Calculated properties

We ran hybrid DFT (HSE06) on HfLu4Ge2O12 (#12) and found that its formation energy is -3.10 eV/atom. When NaLaSn2P4S12 (#1) is calculated with DFT (r2SCAN), the formation energy is -0.78 eV/atom. When Ta2SiTe4 (#2) (temperature: 300) is calculated with Boltzmann equation in r2SCAN+rVV10, the mean lattice thermal conductivity in r2SCAN with dispersion forces at 300 K is 13.1 W/(m K), the lattice thermal conductivity in its worst direction at 300 K by the Boltzmann equation in r2SCAN is 1.71 W/(m K), the ratio of the best direction's lattice thermal conductivity to the worst's at 300 K by the Boltzmann equation in r2SCAN is 11.27, the mean width of the phonons, as a share of their frequency, at 300 K by the Boltzmann equation in r2SCAN is 0.50 % and the share of the lattice thermal conductivity that is tunnelling between modes at 300 K by the Boltzmann equation in r2SCAN is 0.71 %. When the Bi2Nd (021) surface (#63) is calculated with r2SCAN+rVV10, the surface energy is 0.59 J/m2. We ran DFT (r2SCAN) on TiNaO2 (#227) and found that its formation energy is -2.67 eV/atom. When Pd2ThS4 (I41/a) is calculated with DFT (r2SCAN), the magnetic moment is 0.00 μB/atom. When Cu2Te (Pmmn) is calculated with DFT (r2SCAN), the volume is 19.0 Å³/atom. We ran DFT (r2SCAN) on Nb3BaO6 (#182) and found that its shear modulus is 59 GPa and its Young's modulus is 152 GPa.